Simulation summary

Compound & Space group & System & Functional & Result \\
\hline
In1 K1 Se2 & I-4m2 & - & PET-OMat-S+D3(BJ) (machine-learned potential) & elastic constant C44 10.85 GPa; Poisson's ratio (Hill average) 0.308; longitudinal speed of sound in a polycrystal 3.249 km/s; transverse speed of sound in a polycrystal 1.711 km/s; elastic Debye temperature 185.1 K \\
LaCuAl2Ga & I4mm & +3% biaxial strain in the (001) plane & DFT-PBEsol & volume 19.4 Å³/atom \\